Task: estimate the HSE06-D3(BJ)//r²SCAN+rVV10 result for the reaction N-H* + MoCl5 → N-MoCl4* + HCl at a full inhibitor layer of methanesulfonic acid (bound by MeSO3H + NH2* → CH3SO3* + NH3; 3.4 per nm²) on amorphous Si3N4 with 4.3 NH2 and 4.3 NH per nm² (1.16 nm² cell) (remark: not checked against measurements; an unconfirmed saddle; its edge-sharing tetrahedra may be unusually reactive; one patch of a glass that a learned potential made; the slab has a lower form).
Answer: E_TS relative to the separated reactants 1.11 eV, barrier height measured from the adsorbed state 2.00 eV and shift of the transition-state energy by the inhibitor, inhibited less uninhibited surface, each at its best site 2.38 eV

Q: What does ωB97M-V//r²SCAN+rVV10 give for the reaction O-H* + Ru(EtCp)2 → O-Ru(EtCp)* + EtCpH (Ru(EtCp)2 = bis(ethylcyclopentadienyl)ruthenium) at a full inhibitor layer of tris(dimethylamino)(methyl)silane (bound by SiMe(NMe2)3 + H* → SiC5H15N2* + C2H7N; 1.4 per nm²) on a-SiO2 (4.1 OH/nm²) (1.45 nm² cell) (remark: not checked against measurements; one patch of a glass that a learned potential made; the slab has a lower form)?
A: The E_TS relative to the separated reactants is 1.69 eV, the barrier height measured from the adsorbed state is 2.71 eV, the ΔE, separated reactants → adsorbed products is 0.63 eV and the ΔE_r for non-interacting reactants going to non-interacting products is 2.25 eV.

Task: estimate the rev-vdW-DF2//r²SCAN+rVV10 result for the reaction Mo(CO)6 → Mo(CO)5* + CO* at a full inhibitor layer of N,N-dimethylaniline (bound by PhNMe2 → C8H10N* + ½ H2; 2.0 per nm²) on bare W(110) (1.48 nm² cell) (remark: not checked against measurements).
Answer: E_TS relative to the separated reactants 0.14 eV, barrier height measured from the adsorbed state 0.50 eV, shift of the transition-state energy by the inhibitor, inhibited less uninhibited surface, each at its best site 4.98 eV and ΔE, separated reactants → adsorbed products -1.79 eV

Task: estimate the r²SCAN+rVV10 result for the reaction [C8H17S]* + Mo(CO)6 → [C8H17S]Mo(CO)5* + CO at a full inhibitor layer of 1-octanethiol (bound by OctSH + OH* → C8H17S* + H2O; 4.5 per nm²), less one molecule per cell, on a-Al2O3 (7.2 OH/nm²) (1.11 nm² cell) (remark: not checked against measurements; an unconfirmed saddle; one patch of a glass that a learned potential made; the slab has a lower form).
Answer: E_TS relative to the separated reactants 1.99 eV and barrier height measured from the adsorbed state 2.47 eV

Task: estimate the r²SCAN+rVV10 result for the reaction [C6H15O3Si]* + Ru(EtCp)(dmpd) → dmpd* + [C6H15O3Si]Ru(EtCp)* (Ru(EtCp)(dmpd) = (2,4-dimethylpentadienyl)(ethylcyclopentadienyl)ruthenium) at a full inhibitor layer of trimethoxy(propyl)silane (bound by Si(nPr)(OMe)3 → SiC6H15O3* + ½ H2; 1.9 per nm²) on pristine Ru(0001) (1.57 nm² cell) (remark: not checked against measurements; from a constrained structure, not a true saddle).
Answer: E_TS relative to the separated reactants 3.44 eV and barrier height measured from the adsorbed state 4.21 eV

Task: estimate the ωB97M-V//r²SCAN+rVV10 result for the reaction O-H* + HfCp(NMe2)3 → O-Hf(C5H5)(NMe2)2* + HNMe2 (HfCp(NMe2)3 = (cyclopentadienyl)tris(dimethylamido)hafnium) at a full inhibitor layer of benzenethiol (bound by PhSH + OH* → C6H5S* + H2O; 4.2 per nm²) on a-HfO2 (6.7 OH/nm²) (1.19 nm² cell) (remark: not checked against measurements; a higher saddle may lie on the way; a surface atom is drawn up, over an unknown barrier; an unconfirmed saddle; one patch of a glass that a learned potential made).
Answer: E_TS relative to the separated reactants 2.08 eV, barrier height measured from the adsorbed state 3.04 eV and shift of the transition-state energy by the inhibitor, inhibited less uninhibited surface, each at its best site 3.89 eV